| crystal | symmetry | system | theory | result |
|---|---|---|---|---|
| InY2 | P63/mmc | [1-100] axis strained uniaxially by -1.2% | mBEEF | near-Fermi-level density of states (DOS, window half-width ≈ 0.2 eV) 1.315 states/eV per atom |
| AuCl3CsK3 | Pm-3m | - | HSE | highest zone-center phonon frequency of the computed cell 145.8 cm⁻¹; energy relative to the composition-weighted average of K4AuCl3 and Cs4AuCl3 in their Pm-3m forms 22.07 meV atom⁻¹ |